{"formula": "bare NiAl(110)", "case": "etch step HF(g) → F (on 1 Al) + H (on 1 Al and 2 Ni) (HF breaking its H-F bond), 0.92 nm² cell", "xc": "transition-state theory on rev-vdW-DF2//r2SCAN+rVV10", "remark": "not checked against measurements", "log10 of the reaction rate per free site (s⁻¹) from the gas at 1 Torr and 600 °C": 4.7}
{"formula": "amorphous SiO2 with an OH coverage of 4.1 nm⁻²", "case": "etch step (*O)2SiF2 + HF(g) → (*O)SiF3 + *OH (HF breaking the Si-O back bond), at a site where one Si atom starts bonded to F at 1.58, F at 1.58, O at 1.59, O at 1.61 Å, 1.45 nm² cell", "xc": "r2SCAN+rVV10", "remark": "one patch of a glass that a learned potential made; one site of one small amorphous model; the surface is metastable, as it has a lower form", "net Bader charge on the reacting O atom at the saddle point [e]": -1.59, "net Bader charge on the reacting Si atom at the saddle point [e]": 3.37, "net Bader charge on the reacting F atom at the saddle point [e]": -0.80, "net Bader charge on the reacting H atom at the saddle point [e]": 0.69}